Computed values

At the HSE06 on r2SCAN geometries level, an O atom (neighbours Ga at 1.90 Å (which has 4 O), In at 2.08 Å (5 O), In at 2.09 Å (4 O); 3.0 Å from the defect) at an O vacancy (charge +1; the missing O was bonded to 1 In and 2 Ga; nearest metals In at 1.7 Å, Ga at 1.8 Å, Ga at 2.3 Å, Ga at 3.2 Å and Ga at 3.6 Å) in reduced-density amorphous InGaZnO4 (ρ = 4.75 g cm⁻³) (remark: not checked against measurements; a learned potential made the glass; this form is never the stable one in HSE06) shows a ¹⁷O a_iso of -97.0 MHz, a smallest-magnitude principal value of the ¹⁷O hyperfine tensor of -87.0 MHz, a principal ¹⁷O HFCC (middle in magnitude) of -87.0 MHz and a ¹⁷O hyperfine principal value (largest in magnitude) of -116 MHz.
According to r2SCAN meta-GGA, an O atom (neighbours Ga at 1.83 Å (which has 5 O), Ga at 1.83 Å (3 O), Zn at 1.97 Å (3 O); 2.46 Å from the defect) at an O vacancy holding two H (charge +1; as two H on metals; the missing O was bonded to 2 Ga and 1 Zn; nearest metals Zn at 1.8 Å, Ga at 1.9 Å, Ga at 2.2 Å, Ga at 3.0 Å and Ga at 3.3 Å) in a-Ga-Zn-O (cation ratio Ga:Zn = 2:1) (remark: a learned potential made the glass; the structure isn't a minimum in HSE06; this form is never the stable one in HSE06) has a ¹⁷O a_iso of -29.0 MHz, a smallest-magnitude principal value of the ¹⁷O hyperfine tensor of -19.8 MHz, a principal ¹⁷O HFCC (middle in magnitude) of -20.4 MHz and a ¹⁷O hyperfine principal value (largest in magnitude) of -46.8 MHz.
According to r2SCAN meta-GGA, an O atom (neighbours In at 2.11 Å (which has 4 O), In at 2.19 Å (6 O), In at 2.22 Å (6 O), In at 2.35 Å (6 O); 2.61 Å from the defect) at an O vacancy (charge +1; the missing O was bonded to 2 In and 1 Ga; nearest metals Ga at 1.7 Å, In at 2.2 Å, In at 2.4 Å, Ga at 3.2 Å and Zn at 3.4 Å) in amorphous multicomponent oxide with In, Ga and Zn cations in a mole ratio of 3:1:2 (remark: not checked against measurements; a learned potential made the glass; it may ionize in a larger cell; this form is never the stable one in HSE06) has a ¹⁷O a_iso of -79.0 MHz, a smallest-magnitude principal value of the ¹⁷O hyperfine tensor of -62.0 MHz, a principal ¹⁷O HFCC (middle in magnitude) of -63.0 MHz and a ¹⁷O hyperfine principal value (largest in magnitude) of -111 MHz.
At the HSE06 on r2SCAN geometries level, an O atom (neighbours Ga at 1.92 Å (which has 3 O), In at 2.16 Å (5 O), Zn at 2.19 Å (5 O), In at 2.32 Å (6 O); 3.04 Å from the defect) at an O vacancy holding one H (charge 0; as H on metal; the missing O was bonded to 2 In, 1 Ga and 1 Zn; nearest metals Ga at 1.9 Å, In at 2.4 Å, Zn at 2.5 Å, In at 2.6 Å and In at 3.6 Å) in amorphous In-Ga-Zn oxide (In:Ga:Zn = 3:2:1) (remark: not checked against measurements; a learned potential made the glass; it may ionize in a larger cell; this form is never the stable one in HSE06) shows a ¹⁷O a_iso of -37.5 MHz, a smallest-magnitude principal value of the ¹⁷O hyperfine tensor of -30.1 MHz, a principal ¹⁷O HFCC (middle in magnitude) of -30.6 MHz and a ¹⁷O hyperfine principal value (largest in magnitude) of -51.8 MHz.
According to r2SCAN meta-GGA, an O atom (neighbours Zn at 1.94 Å (which has 3 O), Zn at 1.95 Å (4 O), In at 2.07 Å (6 O), Zn at 2.17 Å (5 O); 3.28 Å from the defect) at an O vacancy (charge +1; the missing O was bonded to 4 Zn; nearest metals Zn at 1.8 Å, Zn at 1.9 Å, Zn at 2.0 Å, Zn at 3.0 Å and Zn at 3.3 Å) in amorphous multicomponent oxide with In, Ga and Zn cations in a mole ratio of 1:1:4 (remark: not checked against measurements; a learned potential made the glass; it may ionize in a larger cell; this form is never the stable one in HSE06) has a ¹⁷O a_iso of -49.7 MHz, a smallest-magnitude principal value of the ¹⁷O hyperfine tensor of -44.2 MHz, a principal ¹⁷O HFCC (middle in magnitude) of -44.5 MHz and a ¹⁷O hyperfine principal value (largest in magnitude) of -60.4 MHz.
At the r2SCAN meta-GGA level, an O atom (neighbours Ga at 2.02 Å (which has 5 O), Zn at 2.05 Å (4 O), In at 2.14 Å (6 O), Zn at 2.15 Å (5 O); 2.64 Å from the defect) at interstitial H (charge 0; as H on metal; nearest metals Zn at 1.8 Å, Ga at 2.2 Å, In at 3.2 Å, In at 3.3 Å and Ga at 3.3 Å) in amorphous multicomponent oxide with In, Ga and Zn cations in a mole ratio of 1:2:1 (remark: a learned potential made the glass; the structure isn't a minimum in HSE06; this form is never the stable one in HSE06) shows a ¹⁷O a_iso of -14.7 MHz, a smallest-magnitude principal value of the ¹⁷O hyperfine tensor of -3.1 MHz, a principal ¹⁷O HFCC (middle in magnitude) of -3.2 MHz and a ¹⁷O hyperfine principal value (largest in magnitude) of -37.9 MHz.
At the LAK on r2SCAN geometries level, an O atom (neighbours Ga at 1.85 Å (which has 3 O), Zn at 1.88 Å (3 O), Zn at 1.92 Å (4 O); 3.3 Å from the defect) at an O vacancy (charge +1; the missing O was bonded to 3 Ga; nearest metals Ga at 1.9 Å, Ga at 2.3 Å, Zn at 2.8 Å, Ga at 3.0 Å and Zn at 3.4 Å) in amorphous Ga-Zn oxide (Ga:Zn = 1:1) (remark: not checked against measurements; a learned potential made the glass; this form is never the stable one in HSE06) shows a ¹⁷O a_iso of -62.0 MHz, a smallest-magnitude principal value of the ¹⁷O hyperfine tensor of -51.2 MHz, a principal ¹⁷O HFCC (middle in magnitude) of -51.5 MHz and a ¹⁷O hyperfine principal value (largest in magnitude) of -83.4 MHz.
At the LAK on r2SCAN geometries level, an O atom (neighbours Ga at 1.82 Å (which has 4 O), Ga at 1.86 Å (3 O), Zn at 1.99 Å (4 O); 2.97 Å from the defect) at an O vacancy holding one H (charge 0; as H on metal; the missing O was bonded to 1 In, 2 Ga and 1 Zn; nearest metals Ga at 1.7 Å, Ga at 1.9 Å, Zn at 1.9 Å, In at 2.6 Å and Ga at 3.2 Å) in amorphous multicomponent oxide with In, Ga and Zn cations in a mole ratio of 1:3:6 (remark: not checked against measurements; a learned potential made the glass; this form is never the stable one in HSE06) shows a ¹⁷O a_iso of -49.5 MHz, a smallest-magnitude principal value of the ¹⁷O hyperfine tensor of -35.3 MHz, a principal ¹⁷O HFCC (middle in magnitude) of -35.4 MHz and a ¹⁷O hyperfine principal value (largest in magnitude) of -77.8 MHz.
At the r2SCAN meta-GGA level, an O atom (neighbours Ga at 1.90 Å (which has 4 O), Zn at 2.07 Å (3 O), In at 2.08 Å (6 O), In at 2.42 Å (5 O); 3.24 Å from the defect) at an O vacancy (charge +1; the missing O was bonded to 2 In, 1 Ga and 1 Zn; nearest metals In at 2.1 Å, Zn at 2.2 Å, In at 2.4 Å, Ga at 3.0 Å and Zn at 3.1 Å) in amorphous In-Ga-Zn oxide (In:Ga:Zn = 1:3:2) (remark: not checked against measurements; a learned potential made the glass; this form is never the stable one in HSE06) shows a ¹⁷O a_iso of -86.0 MHz, a smallest-magnitude principal value of the ¹⁷O hyperfine tensor of -76.0 MHz, a principal ¹⁷O HFCC (middle in magnitude) of -77.0 MHz and a ¹⁷O hyperfine principal value (largest in magnitude) of -104 MHz.
At the r2SCAN meta-GGA level, an O atom (neighbours Ga at 1.83 Å (which has 3 O), In at 2.35 Å (7 O), In at 2.38 Å (7 O), In at 2.45 Å (6 O); 2.94 Å from the defect) at an O vacancy (charge +1; the missing O was bonded to 1 In and 2 Ga; nearest metals Ga at 1.7 Å, Ga at 1.8 Å, In at 2.5 Å, In at 3.5 Å and In at 3.8 Å) in amorphous In-Ga oxide (In:Ga = 1:1) (remark: not checked against measurements; a learned potential made the glass; this form is never the stable one in HSE06) shows a ¹⁷O a_iso of -40.1 MHz, a smallest-magnitude principal value of the ¹⁷O hyperfine tensor of -17.7 MHz, a principal ¹⁷O HFCC (middle in magnitude) of -17.8 MHz and a ¹⁷O hyperfine principal value (largest in magnitude) of -84.8 MHz.
According to HSE06 on r2SCAN geometries, an O atom (neighbours Ga at 1.83 Å (which has 3 O), Ga at 1.89 Å (5 O), Ga at 1.99 Å (5 O); 2.93 Å from the defect) at an O vacancy (charge +1; the missing O was bonded to 3 Ga; nearest metals Ga at 1.8 Å, Ga at 1.8 Å, Ga at 2.1 Å, Ga at 3.6 Å and Ga at 3.7 Å) in amorphous In-Ga oxide (In:Ga = 1:5) (remark: not checked against measurements; a learned potential made the glass; this form is never the stable one in HSE06) has a ¹⁷O a_iso of -53.8 MHz, a smallest-magnitude principal value of the ¹⁷O hyperfine tensor of -42.0 MHz, a principal ¹⁷O HFCC (middle in magnitude) of -42.3 MHz and a ¹⁷O hyperfine principal value (largest in magnitude) of -77.1 MHz.
According to r2SCAN meta-GGA, an O atom (neighbours Zn at 1.97 Å (which has 4 O), Zn at 2.03 Å (4 O), In at 2.19 Å (5 O), In at 2.39 Å (6 O); H at 2.18 Å; 2.18 Å from the defect) at interstitial H (charge 0; as H on metal; nearest metals Zn at 1.7 Å, Zn at 1.9 Å, In at 2.1 Å, In at 2.7 Å and Zn at 3.1 Å) in amorphous In-Zn oxide (In:Zn = 1:3) (remark: a learned potential made the glass; the structure isn't a minimum in HSE06; this form is never the stable one in HSE06) has a ¹⁷O a_iso of -40.1 MHz, a smallest-magnitude principal value of the ¹⁷O hyperfine tensor of -17.2 MHz, a principal ¹⁷O HFCC (middle in magnitude) of -17.3 MHz and a ¹⁷O hyperfine principal value (largest in magnitude) of -85.8 MHz.
According to r2SCAN meta-GGA, an O atom (neighbours Zn at 1.94 Å (which has 4 O), Zn at 2.00 Å (4 O), Zn at 2.16 Å (5 O), In at 2.18 Å (6 O); H at 2.21 Å; 2.21 Å from the defect) with the most spin in its sphere at interstitial H (charge 0; as H on metal; nearest metals Zn at 1.7 Å, In at 2.7 Å, In at 2.7 Å, In at 2.8 Å and In at 3.0 Å) in amorphous multicomponent oxide with In, Ga and Zn cations in a mole ratio of 4:1:1 (remark: a learned potential made the glass; this form is never the stable one in HSE06) has a ¹⁷O a_iso of -51.0 MHz, a smallest-magnitude principal value of the ¹⁷O hyperfine tensor of -7.0 MHz, a principal ¹⁷O HFCC (middle in magnitude) of -7.0 MHz and a ¹⁷O hyperfine principal value (largest in magnitude) of -139 MHz.
According to LAK on r2SCAN geometries, an O atom (neighbours Ga at 1.85 Å (which has 4 O), Ga at 1.88 Å (4 O), Ga at 2.08 Å (5 O); 2.62 Å from the defect) at an O vacancy holding one H (charge 0; as H on metal; the missing O was bonded to 3 Ga; nearest metals Ga at 1.7 Å, Ga at 1.8 Å, Ga at 2.1 Å, Ga at 3.4 Å and Ga at 3.4 Å) in glassy Ga2O3 (remark: not checked against measurements; a learned potential made the glass; this form is never the stable one in HSE06) has a ¹⁷O a_iso of -28.9 MHz, a smallest-magnitude principal value of the ¹⁷O hyperfine tensor of -22.4 MHz, a principal ¹⁷O HFCC (middle in magnitude) of -22.7 MHz and a ¹⁷O hyperfine principal value (largest in magnitude) of -41.6 MHz.
At the LAK on r2SCAN geometries level, an O atom (neighbours Zn at 1.98 Å (which has 4 O), In at 2.08 Å (5 O), In at 2.16 Å (5 O), In at 2.31 Å (6 O); 2.43 Å from the defect) at interstitial H (charge 0; as H on metal; nearest metals Zn at 1.7 Å, In at 2.1 Å, In at 3.0 Å, In at 3.1 Å and In at 3.2 Å) in a-In-Zn-O (cation ratio In:Zn = 5:1) (remark: a learned potential made the glass; the structure isn't a minimum in HSE06; this form is never the stable one in HSE06) shows a ¹⁷O a_iso of -33.4 MHz, a smallest-magnitude principal value of the ¹⁷O hyperfine tensor of -18.5 MHz, a principal ¹⁷O HFCC (middle in magnitude) of -18.7 MHz and a ¹⁷O hyperfine principal value (largest in magnitude) of -62.9 MHz.
At the LAK on r2SCAN geometries level, an O atom (neighbours Zn at 1.95 Å (which has 5 O), In at 2.09 Å (4 O), In at 2.21 Å (6 O); 2.86 Å from the defect) at an O vacancy (charge +1; the missing O was bonded to 3 In and 1 Zn; nearest metals In at 2.2 Å, In at 2.2 Å, Zn at 2.7 Å, In at 2.8 Å and Zn at 3.7 Å) in amorphous multicomponent oxide with In, Ga and Zn cations in a mole ratio of 10:1:1 (remark: not checked against measurements; a learned potential made the glass; this form is never the stable one in HSE06) shows a ¹⁷O a_iso of -75.0 MHz, a smallest-magnitude principal value of the ¹⁷O hyperfine tensor of -57.0 MHz, a principal ¹⁷O HFCC (middle in magnitude) of -57.0 MHz and a ¹⁷O hyperfine principal value (largest in magnitude) of -110 MHz.